r2SCAN run on F atom at the [1-100]-axis symmetric tilt grain boundary on the (11-21) plane of hcp Ru, substituting for Ru 3.5 Å from the boundary plane, one solute atom per 0.84 nm² (remark: this method missed its lab check) finished: segregation energy from a substitutional site in bulk Ru (negative if bound) = -0.33 eV